Compound & Space group & Method & Remark & Computed band gap [eV] \\
\hline
V$_{2}$Na$_{2}$Br$_{5}$Cl & Amm2, no. 38 & HISS & not the ground state & 3.8 \\